Calculated properties

monoclinic LaRuSn (C2/m), neutral Ru self-interstitial, 36-atom cell, from the pure elements by HSE06 hybrid DFT (remark: doubtful: it includes the strain energy of another functional's geometry) -> formation enthalpy 1.95 eV